According to DFT-PBEsol, the (100) face of Sn₂AuNi (Pmmn) (7.7 Å thick film) has a N(E) within ~0.2 eV of E_F of 0.538 states/eV per atom.

At the hybrid DFT (HSE06) level, the (010) surface of Nb5Ni (Cmmm) (13.2 Å film) shows a N(E) within ~0.2 eV of E_F of 0.915 states/eV per atom.

At the HISS level, the (110) face of Al₅Rh₄Ti (P4/mmm) (4.2 Å thick film) shows a N(E) within ~0.2 eV of E_F of 0.425 states/eV per atom.

According to DFT-PBEsol, the (100) surface of NbSn2 (I4/mmm) (3.6 Å film) has a N(E) within ~0.2 eV of E_F of 1.331 states/eV per atom.